Simulation summary

strontium titanium oxide (R3m), +1.5% isotropic strain within the (11-20) plane by rev-vdW-DF2 (remark: doubtful: the cells may differ in a second way, such as a distortion that only some of them made, so their differences needn't come from the stated change) => energy relative to the unstrained cell 5.208 meV/atom
Nb4Pb3Sr3S16 (C2/m) by HSE06@PBE => calculated band gap 2.5 eV
pyrochlore lanthanum zirconium oxide by DFT (PBE) => electron effective mass 0.95 electron masses
TiSn3O8 (I-42m) by HSE06 hybrid DFT => calculated smallest direct gap 3.646 eV
ScLa5O9 (P3m1) by MACE-MPA-0+D3(BJ) (machine-learned potential) => formation energy -3.6 eV per atom
VNbO4 (P21), no spin by r2SCAN meta-GGA => density of states within about 0.4 eV of the Fermi level 0.745 states/eV per atom
Na2SrGeS4 (I-42m), +3% uniaxial strain along [001], other dimensions held by r2SCAN meta-GGA => mean distance to the nearest neighbour 2.463 Å, shortest distance from Ge to its first shell of neighbours 2.226 Å, longest distance from Ge to its first shell of neighbours 2.226 Å
titanium (Fm-3m), +0.8% [110] uniaxial strain by spline MEAM (force field) => energy relative to the unstrained cell 0.368 meV/atom, uniaxial stress, positive in tension 0.817 GPa